DFT results

Calculations on NaScZrO₄ in Pmc2₁ with DFT (r2SCAN) yield a density of 4.35 g cm⁻³, a ΔE vs. competing phases of 15 meV/atom and an atomization energy per atom of 6.53 eV per atom.
With DFT (r2SCAN), we obtain for Th in Fm-3m (no spin) a density of 12.04 g cm⁻³, an atomization energy per atom of 5.94 eV per atom and a density of states at the Fermi level of 1.155 per eV per atom. When Th (fcc, Fm-3m) is measured, the cohesive energy is 136.6 kcal/mol (heat of sublimation). When Th (α, face-centred cubic, Fm-3m) is measured, the density is 11.72 g/cm³ (298 K).
With r2SCAN+rVV10, we obtain for Ca₅Sb₃ in P6₃/mcm a density of 3.85 g cm⁻³, a ΔE vs. competing phases of 9 meV/atom, an atomization energy per atom of 3.62 eV per atom and a density of states at the Fermi level of 0.09 per eV per atom.
Calculations on CaBeAsF in P4/nmm with DFT (r2SCAN) yield a density of 3.83 g cm⁻³, a ΔE vs. competing phases of -14 meV/atom and an atomization energy per atom of 4.48 eV per atom.
Calculations on NdMnSi in P4/nmm with DFT (r2SCAN) yield a density of 5.99 g cm⁻³, a ΔE vs. competing phases of -45 meV/atom and a density of states at the Fermi level of 0.29 per eV per atom.
With DFT (r2SCAN), we obtain for Li₂Sn(OH)₆ in P2₁/c a density of 3.07 g cm⁻³, a ΔE vs. competing phases of -6 meV/atom and an atomization energy per atom of 3.98 eV per atom.
With DFT (r2SCAN), we obtain for Ag₂HgSiTe₂S₂ in C2 a density of 6.01 g cm⁻³, a ΔE vs. competing phases of 108 meV/atom and an atomization energy per atom of 2.93 eV per atom.
Calculations on NiSbAs in P2₁3 with DFT (r2SCAN) yield a density of 7.81 g cm⁻³, a ΔE vs. competing phases of 37 meV/atom, an atomization energy per atom of 3.55 eV per atom and a density of states at the Fermi level of 0.27 per eV per atom.
With DFT (r2SCAN), we obtain for CrGe in P2₁3 a density of 7.06 g cm⁻³, a ΔE vs. competing phases of 69 meV/atom, an atomization energy per atom of 3.62 eV per atom and a density of states at the Fermi level of 0.36 per eV per atom.
Calculations on Mg₆Al₇ in R3̄m with DFT (r2SCAN) yield a density of 2.24 g cm⁻³, a ΔE vs. competing phases of 4 meV/atom, an atomization energy per atom of 2.73 eV per atom and a density of states at the Fermi level of 0.37 per eV per atom.
Calculations on LiCdSb in P6₃/mmc with DFT (r2SCAN) yield a density of 5.39 g cm⁻³, an atomization energy per atom of 2.03 eV per atom and a density of states at the Fermi level of 0.041 per eV per atom.
With DFT (r2SCAN), we obtain for CaGa in Cmcm a density of 3.54 g cm⁻³, an atomization energy per atom of 3.00 eV per atom and a density of states at the Fermi level of 0.444 per eV per atom.
Calculations on Ti₃Ni₃Zn₂Ga in Amm2 with DFT (r2SCAN) yield a density of 7.13 g cm⁻³, a ΔE vs. competing phases of 24 meV/atom, an atomization energy per atom of 4.18 eV per atom and a density of states at the Fermi level of 0.42 per eV per atom.
Calculations on Mo2Fe3Si in P63/mmc with DFT (r2SCAN) yield a density of 8.44 g cm⁻³, a ΔE vs. competing phases of 23 meV/atom, an atomization energy per atom of 5.17 eV per atom and a density of states at the Fermi level of 0.50 per eV per atom.
With DFT (r2SCAN), we obtain for Sc₂RhSn₆ in Cmmm a density of 7.28 g cm⁻³, a ΔE vs. competing phases of 26 meV/atom, an atomization energy per atom of 4.07 eV per atom and a density of states at the Fermi level of 0.48 per eV per atom.
With DFT (r2SCAN), we obtain for BaMgF4 in Cmc21 a density of 4.54 g cm⁻³, a ΔE vs. competing phases of 4 meV/atom and an atomization energy per atom of 5.23 eV per atom. Measurements on it find a density of 4.5 g/cm³.
Calculations on Sr₅FeMo₄O₁₅ in C2/m with DFT (r2SCAN) yield a density of 5.94 g cm⁻³, a ΔE vs. competing phases of 8 meV/atom, an atomization energy per atom of 5.77 eV per atom and a density of states at the Fermi level of 0.15 per eV per atom.
Calculations on Ba₄Ta₄O₁₁ in P4/mmm with DFT (r2SCAN) yield a density of 8.81 g cm⁻³, a ΔE vs. competing phases of 130 meV/atom, an atomization energy per atom of 6.70 eV per atom and a density of states at the Fermi level of 0.21 per eV per atom.
With r2SCAN+rVV10, we obtain for Tl₈S₃I₂ in C2/m a density of 7.25 g cm⁻³, a ΔE vs. competing phases of 73 meV/atom and an atomization energy per atom of 2.83 eV per atom.
Calculations on chalcopyrite LiGaTe₂ with r2SCAN+rVV10 yield a density of 4.67 g cm⁻³, a ΔE vs. competing phases of -20 meV/atom and an atomization energy per atom of 3.13 eV per atom.
Calculations on SiPN3 in Cc with r2SCAN+rVV10 yield a density of 3.02 g cm⁻³, a ΔE vs. competing phases of 6 meV/atom and an atomization energy per atom of 5.42 eV per atom.
Calculations on AgCd₂InSe₄ in I4̄2m with r2SCAN+rVV10 yield a density of 5.66 g cm⁻³, a ΔE vs. competing phases of 1 meV/atom and an atomization energy per atom of 3.02 eV per atom.
Calculations on brannerite-type MgV₂O₆ with DFT (r2SCAN) yield a density of 3.65 g cm⁻³, a ΔE vs. competing phases of 13 meV/atom and an atomization energy per atom of 5.78 eV per atom.
Calculations on NiO in Fm3̄m with r2SCAN+U yield a density of 6.78 g cm⁻³ and a ΔE vs. competing phases of -93 meV/atom. In experiments on it, the density is 6.67 g/cm³ (cubic, 298 K).
Calculations on beta-ZrNBr with r2SCAN+rVV10 yield a density of 5.47 g cm⁻³, a ΔE vs. competing phases of -189 meV/atom and an atomization energy per atom of 6.03 eV per atom.
Calculations on NaV2O4 in C2/c with r2SCAN+U yield a density of 3.77 g cm⁻³ and a ΔE vs. competing phases of 37 meV/atom.
Calculations on Zr₂Si in I4/mcm with DFT (r2SCAN) yield a density of 6.01 g cm⁻³, a ΔE vs. competing phases of -46 meV/atom, an atomization energy per atom of 6.18 eV per atom and a density of states at the Fermi level of 0.44 per eV per atom. In the lab, it shows a density of 6 g/cm³ (C16).
Calculations on CsCrN2 in Fd-3m with DFT (r2SCAN) yield a density of 5.14 g cm⁻³, a ΔE vs. competing phases of -50 meV/atom, an atomization energy per atom of 4.01 eV per atom and a density of states at the Fermi level of 0.25 per eV per atom.
With DFT (r2SCAN), we obtain for Pt₇Cu in Fm3̄m a density of 19.96 g cm⁻³, a ΔE vs. competing phases of -10 meV/atom, an atomization energy per atom of 5.54 eV per atom and a density of states at the Fermi level of 1.16 per eV per atom. As measured, it has a density of 19.958 g/cm³ (kitagohaite, Ca7Ge type, calculated from X-ray cell).
With DFT (r2SCAN), we obtain for Fe₅Co₂₄ in I4̄3m a density of 8.80 g cm⁻³, a ΔE vs. competing phases of 61 meV/atom, an atomization energy per atom of 4.73 eV per atom and a density of states at the Fermi level of 0.93 per eV per atom.
With DFT (r2SCAN), we obtain for Ba4SbAsO in I4mm a density of 5.15 g cm⁻³, a ΔE vs. competing phases of -6 meV/atom and an atomization energy per atom of 4.13 eV per atom.
With DFT (r2SCAN), we obtain for Pd₂HfGa in P6₃/mmc a density of 11.42 g cm⁻³, a ΔE vs. competing phases of 16 meV/atom, an atomization energy per atom of 5.13 eV per atom and a density of states at the Fermi level of 0.54 per eV per atom.